r2SCAN+rVV10 gives MoCl5/freestanding 1L-MoS2 with V_S in the top S plane at a concentration of 1 per 16 sites of that plane (non-dissociative adsorption, θ = 0.72 nm⁻²) (remark: the gap nearly closes, so it's sensitive to the cell and method; at best metastable, as a reacted form is lower in r2SCAN+rVV10) a shortest nonbonded Mo···S distance between adsorbate Mo and surface S of 4.04 Å and a maximum change in Mo–Cl bond length upon adsorption of 0.018 Å.